{"formula": "monoclinic Mg2MoWSe8", "sg": "P2", "xc": "HSE06", "remark": "doubtful: it includes the strain energy of another functional's geometry", "mixing energy relative to MgMoSe4 and MgWSe4 in the P2/c structure [meV atom⁻¹]": -0.039}